* TmHg₃ (space group P6₃/mmc, No. 194): r²SCAN (remark: 4f moments left out) total magnetic moment per atom 0.0 μ_B/atom
* Co₂SiO₄ (space group Fd3̄m, No. 227): r2SCAN+U+rVV10 total magnetic moment per atom 0.9 μ_B/atom
* MgBeF4 (space group I41/amd): r²SCAN total magnetic moment per atom 0.0 μ_B/atom
* alpha-Li₃BO₃: r2SCAN+rVV10 total magnetic moment per atom 0.0 μ_B/atom
* SrEuU₂O₈ (space group R3̄m, No. 166): r²SCAN (remark: the magnetic order is undecided) total magnetic moment per atom 0.6 μ_B/atom
* GaAlO3 (space group R-3): r²SCAN total magnetic moment per atom 0.0 μ_B/atom
* La₄Mg₃MnNi₁₆ (space group P4̄3m, No. 215): r²SCAN total magnetic moment per atom 0.3 μ_B/atom
* GdCl (space group R3̄m, No. 166): r²SCAN total magnetic moment per atom 4.0 μ_B/atom
* K₂AuP (space group Cmcm, No. 63): r2SCAN+rVV10 total magnetic moment per atom 0.0 μ_B/atom
* Rb2KAlF6 (space group P-3m1): HSE total magnetic moment per atom 0.0 μ_B/atom
* Cr₃PtN (space group P4̄m2, No. 115): r2SCAN+rVV10 (remark: the magnetic order is undecided) total magnetic moment per atom 0.0 μ_B/atom
* CsBi (space group P41): GGA-PBE total magnetic moment per atom 0.0 μ_B/atom